Simulation summary

We ran GGA-PBEsol on a sheet of MoSe2 and found that its E$_{vac}$ − E$_{CBM}$ is 3.8 eV.

We ran rev-vdW-DF2 on a nanosheet of monoclinic AgAlCl$_{4}$ (silver tetrachloroaluminate) [#12] (thickness of 3 layers) and found that its E$_{vac}$ − E$_{CBM}$ is 3.8 eV.

We ran r2SCAN meta-GGA on the (010) In2GaAlAs4 surface [Cm] (6.2 Å thick film) and found that its E$_{vac}$ − E$_{CBM}$ is 4.7 eV.

We ran r2SCAN meta-GGA on a nanosheet of monoclinic PtZrS$_{2}$Se$_{2}$ [#6] (thickness of 2 layers) (remark: doubtful) and found that its E$_{vac}$ − E$_{CBM}$ is 4.8 eV.

When the point defect $\mathrm{Br_{S}}$ (site 2 of 3) in a sheet of MoW$_{2}$S$_{3}$Se$_{3}$ (site fraction 1/9) is calculated with GGA-PBEsol, the E$_{vac}$ − E$_{CBM}$ is 3.9 eV.

We ran GGA-PBEsol on a (10-10) slab of wurtzite zinc telluride [#186] (d$_{slab}$ = 3.7 Å) and found that its E$_{vac}$ − E$_{CBM}$ is 3.2 eV. Measurements on ZnTe (zincblende, F-43m) find an electron affinity of 3.53 eV.

We ran r²SCAN+rVV10 on a nanosheet of monoclinic Sb$_{4}$Se$_{3}$Te$_{3}$ [#8] (thickness of 2 layers) (remark: doubtful) and found that its E$_{vac}$ − E$_{CBM}$ is 4.9 eV.

When a (110) slab of cubic strontium difluoride [#225] (d$_{slab}$ = 4.1 Å) is calculated with r2SCAN meta-GGA, the E$_{vac}$ − E$_{CBM}$ is 0.7 eV.